DFT results

SrMg2O3 (Cmc21)
functional: HSE06
calculated least direct gap: 5.06 eV
density: 3.57 g/cm³

alpha-KNO3 (Pnma)
functional: r2SCANh
calculated least direct gap: 4.61 eV
density: 2.17 g/cm³
energy above competing phases: -142 meV/atom
measured: density = 2.11 g/cm³ (saltpeter, 283.8 K)

IrAs3O9 (C2/c)
functional: HSE06
calculated least direct gap: 2.10 eV

SnZrO₄ (P2/c)
functional: HSE06+D3
calculated least direct gap: 5.61 eV
density: 6.38 g/cm³
energy above competing phases: 45 meV/atom